CsMg2Cd2As3 in Pmmm | DFT (PBEsol) | lowest optical phonon at the zone centre (negative if imaginary) 39.51 cm⁻¹